Calculated properties

Crystal  Symmetry  Case  Functional  Remark  Result
monoclinic PON<sub>9</sub>  No. 14  -  HSE06+D3  -  theoretical VBM–CBM gap 5.6 eV
orthorhombic RbSc<sub>2</sub>F<sub>7</sub>  No. 65  -  r2SCAN+rVV10  -  E<sub>f</sub> -4.1 eV atom⁻¹
monoclinic CsSe<sub>4</sub>  No. 14  -  diffusion Monte Carlo on cohesion (with LDA's fixed nodes)  -  atomisation energy per atom calculated with diffusion QMC 2.617 eV atom⁻¹
(110)-oriented cubic Fe<sub>6</sub>Al<sub>2</sub>B surface  No. 225  -  r2SCAN meta-GGA  -  work function 4.4 eV
(10-10)-oriented hexagonal Sr<sub>3</sub>CrN<sub>3</sub> surface  No. 176  no spin  r2SCAN meta-GGA  -  work function 2.6 eV
rhombohedral Ti<sub>3</sub>NbC<sub>4</sub>  No. 166  -  r2SCAN meta-GGA  -  crystallographic density D<sub>x</sub> 5.66 g cm⁻³; formation energy with respect to competing phases 13 meV atom⁻¹; crystal binding energy relative to isolated atoms 7.28 eV atom⁻¹; DOS(E<sub>F</sub>) 0.24 per eV per atom
(11-3)-oriented triclinic ZrTi<sub>2</sub>O<sub>6</sub> surface  No. 1  -  r2SCAN+U  -  specific surface energy 1.2 J/m2
(114)-oriented tetragonal ScTi<sub>2</sub>Al<sub>5</sub> surface  No. 139  -  r2SCAN meta-GGA  -  specific surface energy 1.6 J/m2
triclinic KC<sub>3</sub>O<sub>5</sub>N<sub>4</sub>H  No. 2  -  r2SCAN meta-GGA  -  crystallographic density D<sub>x</sub> 2.04 g cm⁻³; formation energy with respect to competing phases 711 meV atom⁻¹; crystal binding energy relative to isolated atoms 4.53 eV atom⁻¹
hexagonal Sc<sub>6</sub>FeAs<sub>2</sub>  No. 189  -  DFT (PBEsol)  -  E<sub>f</sub> -0.8 eV atom⁻¹
BaCd2O3  Pmmn  -  r2SCAN+rVV10  -  V/N 16 A^3/atom
tetragonal CdAl<sub>4</sub>P<sub>4</sub>Se  No. 82  -  r2SCAN meta-GGA  -  shear modulus 40 GPa; modulus of elasticity 103 GPa
(111)-oriented stannite Cu<sub>2</sub>BeSnSe<sub>4</sub> surface  No. 121  -  r2SCAN meta-GGA  -  specific surface energy 0.4 J/m2
Ti3O4  I4/mmm  -  r2SCAN meta-GGA  -  crystallographic density D<sub>x</sub> 4.97 g cm⁻³; formation energy with respect to competing phases 40 meV atom⁻¹; crystal binding energy relative to isolated atoms 6.65 eV atom⁻¹; DOS(E<sub>F</sub>) 0.30 per eV per atom
orthorhombic Ti<sub>3</sub>Zn<sub>2</sub>Al<sub>2</sub>  No. 65  -  r2SCAN meta-GGA  -  V/N 16 A^3/atom
monoclinic HfVO<sub>4</sub>  No. 13  -  r2SCAN+U  -  shear modulus 104 GPa; modulus of elasticity 273 GPa
orthorhombic silicon diselenide  -  -  r2SCAN+rVV10  -  compression modulus 15 GPa
Sc3RhC4  C2/m  (110) surface  r2SCAN meta-GGA  -  work function 3.5 eV
rhombohedral BiSbTeSe<sub>2</sub>  No. 160  -  AFQMC on the volume (with the RPA's size correction)  -  AFQMC atomic volume 29.43 A^3/atom; relative AFQMC correction to the equilibrium volume -1.8 %
rhombohedral Pd<sub>3</sub>S<sub>8</sub>  No. 148  -  r2SCAN meta-GGA  -  crystallographic density D<sub>x</sub> 4.74 g cm⁻³; formation energy with respect to competing phases 57 meV atom⁻¹; crystal binding energy relative to isolated atoms 3.49 eV atom⁻¹; DOS(E<sub>F</sub>) 0.39 per eV per atom
rhombohedral CdGa<sub>4</sub>Sb<sub>4</sub>Se  No. 160  -  r2SCAN+rVV10  -  V/N 28 A^3/atom
(001)-oriented monoclinic TlBi<sub>2</sub>F<sub>7</sub> surface  No. 14  -  r2SCAN meta-GGA  perhaps lowered by a distortion  specific surface energy 0.2 J/m2
trigonal Pb<sub>3</sub>Ga<sub>3</sub>TaSi<sub>2</sub>O<sub>14</sub>  No. 150  -  derived from the RPA on formation and cohesion (on r2SCAN's orbitals)  -  ΔE<sub>f</sub> per O atom (RPA) -3.82 eV
orthorhombic KY<sub>2</sub>CuS<sub>4</sub>  No. 63  -  r2SCAN meta-GGA  -  crystallographic density D<sub>x</sub> 3.73 g cm⁻³; formation energy with respect to competing phases -23 meV atom⁻¹; crystal binding energy relative to isolated atoms 5.03 eV atom⁻¹
hexagonal Lu<sub>2</sub>Co<sub>2</sub>Cl  No. 194  -  r2SCAN meta-GGA  the magnetic order is undecided  max. atomic moment 1.58 μ_B; saturation magnetization 0.32 T; modulus of the electron spin polarization P(E<sub>F</sub>) 4 %; FM stabilisation energy against the most favourable competing order 2 meV per magnetic atom
monoclinic Mg<sub>4</sub>CdO<sub>5</sub>  No. 12  -  r2SCAN meta-GGA  -  shear modulus 103 GPa; modulus of elasticity 254 GPa
orthorhombic BaSi2  Pnma  -  r2SCAN+rVV10  -  shear modulus 22 GPa; modulus of elasticity 55 GPa
orthorhombic BaAl<sub>4</sub>S<sub>7</sub>  No. 31  -  r2SCAN meta-GGA  -  shear modulus 21 GPa; modulus of elasticity 52 GPa
monoclinic ZrSe<sub>2</sub>Cl<sub>2</sub>  No. 12  -  r2SCAN+rVV10  -  magnetic moment 0.0 μB/atom
(110)-oriented orthorhombic NiPdSi<sub>2</sub> surface  No. 26  no spin  r2SCAN meta-GGA  -  specific surface energy 1.4 J/m2
BiMo2O7(O3)  P21/m  -  r2SCAN+rVV10  the magnetic order is undecided  max. atomic moment 0.30 μ_B; saturation magnetization 0.06 T; FM stabilisation energy against the most favourable competing order 0.0 meV per magnetic atom
(210)-oriented orthorhombic CaPtGe surface  No. 62  -  r2SCAN meta-GGA  -  specific surface energy 1.0 J/m2